a β-Al0.75In0.5Ga0.75O3/β-Al1.25In0.25Ga0.5O3 heterostructure grown on β-Ga2O3(001) was studied in a dielectric-dependent hybrid + SOC, where its electron barrier from the first layer into the second equals 0.589 eV, its calculated first layer's gap equals 4.990 eV and its calculated second layer's gap equals 5.923 eV.
Within r2SCAN with HSE06 band edges, a Bi/ZnO(0001) Schottky contact (remark: this method failed its lab check) is found to have an electron barrier of -0.37 eV and a hole barrier of 2.87 eV.
N-doped NiSi(100)/Si(111) interface (N on Si site) (2D concentration of 1.3×10¹⁴ atoms per cm²) was studied in r2SCAN (remark: another sort of site lies lower; an idealized interface; this method failed its lab check), where its electron barrier equals 0.29 eV and its hole barrier equals 0.48 eV.
a Li/Ge(110) Schottky contact was studied in r2SCAN with HSE06 band edges, where its electron barrier equals 0.26 eV and its hole barrier equals 0.39 eV.
Within r2SCAN, a Pt3Pb/β-Ga2O3(100) Schottky contact is found to have an interface energy of 1.09 J/m².
Fm-3m Ni(110) on P3121 GeO2(10-11) was studied in r2SCAN+rVV10 with HSE06 band edges (remark: this method failed a lab check: a barrier's change between two metals on one substrate), where its electron barrier equals 1.04 eV and its hole barrier equals 4.39 eV.
a Ga0.8La0.2O1.5/GaN gate stack was studied in r2SCAN with hybrid band edges (remark: a learned potential made the glass; this method failed a lab check: barrier for electrons), where its electron barrier equals 0.932 eV.
Within r2SCAN+rVV10 with HSE06 band edges, a MgAl2S4/WS2 van der Waals heterostructure (remark: this method failed a lab check: barrier for holes) is found to have a hole barrier from the lower sheet into the upper of 0.110 eV.
Within dielectric-dependent PBE0, a Ga0.9Hf0.1O1.33N0.15/Ge gate stack (remark: a learned potential made the glass; this method failed its lab check) is found to have a calculated insulator gap of 4.346 eV.
Within r2SCAN+rVV10, Cmcm SrSn(010) on P63/mmc Hf(10-10) is found to have a work of separation of 1.85 J/m², a shortest distance across of 3.01 Å and a contact potential of -1.87 eV.
Within r2SCAN with HSE06 band edges, a Zr/InP(110) Schottky contact (remark: this method failed a lab check: a barrier's change between two contacts on one III–V crystal; this method failed a lab check: a barrier's change between two nitrides or other such compounds on Si or Ge) is found to have an electron barrier of 0.30 eV and a hole barrier of 1.04 eV.
Within r2SCAN+rVV10, CdSnP2(110) [I-42d]/AlInP2(100) [P-4m2] [zincblende (110)] is found to have a work of separation of 1.91 J/m², a shortest distance across of 2.33 Å and an interface dipole of -0.13 eV.
the LaScO3(001) (orthorhombic perovskite type)–Os(0001) interface was studied in r2SCAN+rVV10 (remark: this method failed a lab check: a work of adhesion's change between two substrates), where its work of separation equals 1.78 J/m², its work of adhesion (at most twice the metal's surface energy) equals 1.78 J/m² and its contact angle equals 121 degrees.
Within r2SCAN+rVV10, InGaP2(001) [P-4m2] [zincblende (100)]/TiS2(0001) [P-3m1] is found to have a work of separation of 0.35 J/m², a shortest distance across of 2.45 Å and an interface dipole of -0.64 eV.
Within r2SCAN+rVV10, P6/mmm YCu5(0001) on P42/mnm FeGa3(111) is found to have a shortest distance across of 2.38 Å and an interface dipole of 0.53 eV.
Measurements on Sb on CdP2 find a Schottky barrier for electrons of 0.94 eV (single crystal, 2e+16 carriers per cm³, n-type, metal deposited in vacuum, cleaved surface). Within r2SCAN+rVV10 with HSE06 band edges, Sb(0001) [R-3m] on top of CdP2(100) [Pna21] (remark: this method failed a lab check: a barrier's change between two metals on one substrate) is found to have an electron barrier of 1.41 eV and a hole barrier of 0.70 eV.
Within r2SCAN, a NbRh/Ge(100) Schottky contact is found to have an interface energy of 0.55 J/m².
Within r2SCAN+rVV10, the WO3(001) (monoclinic tungsten trioxide type)–Ta(110) interface (remark: this method failed its lab check) is found to have a work of separation of 2.79 J/m², a work of adhesion (at most twice the metal's surface energy) of 2.79 J/m² and a contact angle of 91 degrees.
Within a dielectric-dependent hybrid + SOC, SrSnO3/Ba0.5Pb0.5Hf0.75Ti0.25O3 on Ba0.5Pb0.5Hf0.75Ti0.25O3(001) (remark: this method failed a lab check: barrier for electrons) is found to have an electron barrier from the first layer into the second of 0.657 eV.
an In0.1875Al0.8125As0.0625P0.9375/GaAs heterostructure grown on GaAs(001) was studied in HSE06 + SOC, where its electron barrier from the first layer into the second equals 0.143 eV, its hole barrier from the first layer into the second equals -0.823 eV, its calculated first layer's gap equals 1.984 eV and its calculated second layer's gap equals 1.304 eV.
the KTaO3(110) (cubic perovskite type)–K(110) interface was studied in r2SCAN+rVV10, where its spacing equals 1.34 Å.
a SiGe (Ge content 15.625%)/SiGe (Ge content 68.75%) heterostructure grown on Si0.25Ge0.75(110) was studied in HSE06 + SOC, where its electron barrier from the first layer into the second equals 0.351 eV, its hole barrier from the first layer into the second equals -0.301 eV, its calculated first layer's gap equals 0.907 eV and its calculated second layer's gap equals 0.956 eV.
Within r2SCAN+rVV10, CdP2(100) [Pna21]/GaP(110) [F-43m] is found to have a work of separation of 1.04 J/m², a shortest distance across of 2.43 Å and an interface dipole of -0.82 eV.
C_Si substitutional impurity at the TiN(001)∥Si(001) interface (2D concentration of 1.35×10¹⁴ atoms per cm²) was studied in HSE06 (remark: a coarse k-mesh; an idealized interface; the same calculation in r2SCAN failed its lab check), where its shift of the electron barrier (doped less clean) equals -0.18 eV.